Computed values

A surface O atom (bonded to 2 H and Hf; donating an H bond to O; 0.1 Å above the adsorbate-free surface's top heavy atom) beside reacted SF4 (split into F3S (on O) and F (on Hf)) on hydroxylated monoclinic HfO2(-111) surface (2.3 terminal OH/nm², 2.3 bridging OH/nm²) (surface concentration Γ = 0.76 nm⁻²) was studied in r2SCAN+rVV10 (remark: other products may be lower), where its d_min(O–H) equals 0.97 angstrom, its longest O-H bond distance equals 0.99 angstrom, its bond distance R(O–Hf) equals 2.25 angstrom and its d(H···O) of the donated H-bond equals 1.80 angstrom.